DFT results

DFT (r2SCAN) gives tetragonal ZnCdS2 in P-4m2 a cell parameter a of 3.957 Å and a lattice parameter c of 5.710 Å.
DFT-PBE gives rhombohedral Al2In3P3As2 in R3m a cell parameter a of 4.145 Å, a lattice parameter c of 50.92 Å, a ρ_calc of 4.216 g/cm³, a ⟨dNN⟩ of 2.505 Å and a minimum distance between any two atoms of 2.374 Å.
DFT-PBEsol gives cubic Si4GeC3 in P-43m a cell parameter a of 4.664 Å.
DFT-PBEsol predicts that tetragonal Ga2ZnO4 in I41/amd has a cell parameter a of 5.906 Å and a lattice parameter c of 8.349 Å.
DFT (r2SCAN) gives trigonal Si3CGe2 in P3m1 a cell parameter a of 3.635 Å and a lattice parameter c of 18.31 Å.
DFT-PBEsol gives Si2CGe in P63mc a cell parameter a of 3.411 Å, a lattice parameter c of 11.92 Å, a ρ_calc of 3.891 g/cm³, a ⟨dNN⟩ of 2.033 Å and a minimum distance between any two atoms of 1.905 Å.
DFT-PBEsol predicts that B_Si (site 4 of 4) in trigonal SiGe in P3m1 (site fraction 1/16) has a cell parameter a of 3.877 Å, a lattice parameter c of 12.79 Å, an average of the 4 shortest interatomic distances from the doping site of 2.126 Å and a relative change in mean atomic volume of -2.820 %.
DFT (LDA) gives hexagonal LaH3O3 in P63/m a cell parameter a of 6.380 Å, a lattice parameter c of 3.747 Å, a ρ_calc of 4.776 g/cm³, a ⟨dNN⟩ of 1.197 Å and an avg. distance from La to its 9 NNs of 2.522 Å. Experiment gives it a = 6.52, c = 3.86 Å (hexagonal) and a density of 4453 kg/m³ (hexagonal).
DFT-PBEsol gives Li_Pd in orthorhombic NiPdSi2 in Pmc21 (Li doping level: 12.5%) a cell parameter a of 3.267 Å, a lattice parameter b of 5.925 Å, a lattice parameter c of 5.418 Å, an average of the 10 shortest interatomic distances from the doping site of 2.599 Å and a relative change in mean atomic volume of -0.473 %.
DFT-PBE gives SrGeTeS6 in P312 a cell parameter a of 6.331 Å, a lattice parameter c of 6.622 Å, a ρ_calc of 3.469 g/cm³, a ⟨dNN⟩ of 2.483 Å and a minimum distance between any two atoms of 2.399 Å.
DFT (r2SCAN) predicts that rhombohedral InScO3 in R-3 has a cell parameter a of 5.432 Å, a lattice parameter c of 14.44 Å, a ρ_calc of 5.609 g/cm³, a ⟨dNN⟩ of 2.085 Å and a minimum distance between any two atoms of 2.073 Å.
DFT-PBEsol predicts that Cu_Pt in orthorhombic Ni2Pt2Fe3Mn in Pmmm (site fraction 1/8) has a cell parameter a of 3.546 Å, a lattice parameter b of 3.701 Å, a lattice parameter c of 7.433 Å, an average of the 12 shortest interatomic distances from the doping site of 2.546 Å and a relative change in mean atomic volume of -1.349 %.
DFT-PBEsol gives orthorhombic GeSiO4 in Pmn21 a cell parameter a of 2.782 Å, a lattice parameter b of 8.657 Å, a lattice parameter c of 4.304 Å, a ρ_calc of 5.277 g/cm³, a ⟨dNN⟩ of 1.814 Å and a minimum distance between any two atoms of 1.791 Å.
DFT-PBE gives Co substituting for Mn in MnFe3 in Cmmm (25% Co) (remark: doubtful) a cell parameter a of 2.833 Å, a lattice parameter b of 4.005 Å, a lattice parameter c of 8.058 Å, an average of the 8 shortest interatomic distances from the doping site of 2.454 Å and a relative change in mean atomic volume of 1.500 %.
DFT (LDA) gives Al substituting for Zn (site 1 of 3) in BeCd4Zn3Te8 in Pm (1 in 6) a cell parameter a of 7.621 Å, a lattice parameter b of 4.326 Å, a lattice parameter c of 14.23 Å, an average of the 4 shortest interatomic distances from the doping site of 2.664 Å and a relative change in mean atomic volume of 0.963 %.
DFT (LDA) predicts that Mn_Ru (site 2 of 2) in orthorhombic Ru3OsB8 in Amm2 (site fraction 1/9) has a cell parameter a of 4.585 Å, a lattice parameter b of 5.657 Å, a lattice parameter c of 7.982 Å, an average of the 8 shortest interatomic distances from the doping site of 2.115 Å and a relative change in mean atomic volume of -1.177 %.